crystal, symmetry, theory, result
Cl5CuPuRb, C2/c, r2SCAN+U, volume 31 A^3/atom
Co12CrV3, P4/mmm, r2SCAN meta-GGA, E_form 0.0 eV/atom
MgVBO4, Cmcm, r2SCAN+U, average vanadium spin moment with its induced spin polarisation included 2 Bohr magnetons
Ga3Nb5, I4/mcm, r2SCAN meta-GGA, nearest-neighbour Ga–Ga distance 2.55 Å; distance between the nearest niobium and gallium atoms 2.65 Å